Calculated properties

DFT-r2SCAN run on NbRhPt3 (0 0 1) [Cmcm, no. 63], d_slab = 5.8 Å finished: E_surf = 2.54 J/m^2
DFT-PBEsol run on YRh2Bi2 (0 1 0) [Pmmn, no. 59], d_slab = 7.1 Å finished: E_surf = 0.94 J/m^2
DFT-r2SCAN run on Ag2GaAl6 (1 0 0) [C2/m, no. 12], d_slab = 12.7 Å finished: E_surf = 1.03 J/m^2
DFT-r2SCAN run on Ti3CrRu4 (1 1 0) [P4/mmm, no. 123], d_slab = 10.7 Å finished: E_surf = 2.64 J/m^2
DFT-PBEsol run on PtCu3 (1 1 1) [Pm-3m, no. 221], d_slab = 8.5 Å finished: E_surf = 1.74 J/m^2
DFT (LDA) run on IrIn (1 0 0) [C2/m, no. 12], d_slab = 17.4 Å (remark: doubtful: it includes the strain energy of another functional's geometry) finished: E_surf = 2.33 J/m^2
DFT-PBEsol run on Rb2PoBr6 (1 1 1) [Fm-3m, no. 225], d_slab = 18.7 Å finished: E_surf = 0.05 J/m^2
GAM run on Sc3GaO (1 1 0) [Cmcm, no. 63], d_slab = 6.4 Å (remark: doubtful: it includes the strain energy of another functional's geometry) finished: E_surf = 1.63 J/m^2
DFT (LDA) run on InAl2NAs2 (0 1 0) [Cm, no. 8], d_slab = 5.6 Å (remark: doubtful: it includes the strain energy of another functional's geometry) finished: E_surf = 0.89 J/m^2
DFT (LDA) run on MnN [I4/m], (110) surface, 10.5 Å film (remark: doubtful: it includes the strain energy of another functional's geometry) finished: E_surf = 1.12 J/m^2
optB86b-vdW run on Ga2Al2BAs5 [R3m], (11-20) surface, 7.8 Å film (remark: doubtful: it includes the strain energy of another functional's geometry) finished: E_surf = 0.71 J/m^2
WC run on V4AgGaC2 (11-20) [P-6m2, no. 187], d_slab = 5.8 Å (remark: doubtful: it includes the strain energy of another functional's geometry) finished: E_surf = 2.95 J/m^2
SevenNet-0 (machine-learned potential) run on Hf2RuAl3 (10-10) [P6_3/mmc, no. 194], d_slab = 9.0 Å finished: E_surf = 1.43 J/m^2
r²SCAN+rVV10 run on CaPb2Te3 (0 1 0) [Immm, no. 71], d_slab = 16.0 Å finished: E_surf = 0.38 J/m^2
DFT-r2SCAN run on Sc2TiZn3 (1 1 0) [P4/mmm, no. 123], d_slab = 9.1 Å finished: E_surf = 1.57 J/m^2
DFT-r2SCAN run on Ag2CuAl2 (0 1 0) [Imm2, no. 44], d_slab = 3.8 Å finished: E_surf = 1.25 J/m^2
DFT-PBEsol run on alpha-Co (0001) [P6_3/mmc, no. 194], d_slab = 9.9 Å finished: E_surf = 2.54 J/m^2; vs experimental value: Co (β (HCP), P63/mmc): mean surface energy = 2.1 J/m²
DFT (LDA) run on Ti2In5 [P4/mbm], (100) surface, 14.9 Å film (remark: doubtful: it includes the strain energy of another functional's geometry) finished: E_surf = 1.44 J/m^2
DFT-PBEsol run on Ir3Co4 (0 0 1) [I4/mmm, no. 139], d_slab = 12.2 Å finished: E_surf = 3.19 J/m^2
MACE-MPA-0 (machine-learned potential) run on WRu2Si (1 1 0) [P4/mmm, no. 123], d_slab = 8.1 Å finished: E_surf = 2.44 J/m^2
DFT-r2SCAN run on Zr8Au [I4/mmm], (001) surface, 6.3 Å film finished: E_surf = 1.56 J/m^2
PET-OMAD-S (machine-learned potential) run on V2MoPd (1 1 0) [P4/mmm, no. 123], d_slab = 4.3 Å finished: E_surf = 2.16 J/m^2
HSEsol+SOC run on WIr2Ga (1 1 0) [P4/mmm, no. 123], d_slab = 6.0 Å (remark: doubtful: it includes the strain energy of another functional's geometry) finished: E_surf = 3.10 J/m^2
DFT-r2SCAN run on Fe2CoPdNi2 (1 0 0) [C2/m, no. 12], d_slab = 15.1 Å finished: E_surf = 2.07 J/m^2
DFT-PBEsol run on AgPbSeF (1 0 0) [P4/nmm, no. 129], d_slab = 6.1 Å finished: E_surf = 0.53 J/m^2
DFT-HSE06 run on Nb4N5 [I4/m], (110) surface, 4.8 Å film (remark: doubtful: it includes the strain energy of another functional's geometry) finished: E_surf = 2.37 J/m^2
r²SCAN+SOC run on Ca6Pd2Ge (10-10) [P-62m, no. 189], d_slab = 6.7 Å (remark: doubtful: it includes the strain energy of another functional's geometry) finished: E_surf = 0.61 J/m^2
DFT-HSE06 run on InTeS2 (11-20) [R-3m, no. 166], d_slab = 7.5 Å (remark: doubtful: it includes the strain energy of another functional's geometry) finished: E_surf = 0.27 J/m^2
MS0 run on BaSr [P-3m1], (10-10) surface, 14.7 Å film (remark: doubtful: it includes the strain energy of another functional's geometry) finished: E_surf = 0.34 J/m^2
DFT-r2SCAN run on Mg2CdZn2Se5 (11-20) [R3m, no. 160], d_slab = 6.2 Å finished: E_surf = 0.46 J/m^2
DFT (LDA) run on HfS [I41md], (110) surface, 11.9 Å film (remark: doubtful: it includes the strain energy of another functional's geometry) finished: E_surf = 2.00 J/m^2
r²SCAN+SOC run on ZrIr2Si (0 0 1) [Cmcm, no. 63], d_slab = 3.4 Å finished: E_surf = 3.24 J/m^2